Compound & Case & Functional & Remark & Result \\
\hline
α-quartz SiO$_2$(10$\bar{1}$0) at 7.6 vicinal silanol groups/nm² & etch step (*O)3SiF + HF(g) + HF(g) → (*O)2SiF2 + *OH + HF(g) (HF breaking the Si-O back bond, with a second HF as the proton's relay), periodic slab with a lateral area of 1.31 nm² & transition-state theory on HSE06-D3(BJ)//r²SCAN+rVV10 with a CCSD(T) cluster correction & r2SCAN+rVV10 missed its lab check on barriers; a lower path may exist; the reference surface relaxed to a lower form & log10 of the rate constant of crossing the barrier in s⁻¹ (from the adsorbed state, 25 °C) -30.5; log10 of the rate constant of crossing the barrier in s⁻¹ (from the adsorbed state, 250 °C) -12.4; log10 of the rate constant of crossing the barrier in s⁻¹ (from the adsorbed state, 600 °C) -2.8 \\
hydroxylated monoclinic ZrO2(001), with 7.5 bridging OH per nm² & reaction O-H* + TaCl5 → O-TaCl4* + HCl (first ligand exchange), 1.07 nm² cell & transition-state theory on r²SCAN+rVV10 & this method missed its lab check on barriers; a higher saddle may lie on the way; a lower path may exist; the products lie above the transition state; the saddle may be that of another motion & log10 of the rate constant of crossing the barrier in s⁻¹ (from an intermediate, 100 °C) -5.2; log10 of the rate constant of crossing the barrier in s⁻¹ (from an intermediate, 200 °C) -1.2; log10 of the rate constant of crossing the barrier in s⁻¹ (from an intermediate, 300 °C) 1.5; log10 of the rate constant of crossing the barrier in s⁻¹ (from an intermediate, 400 °C) 3.4 \\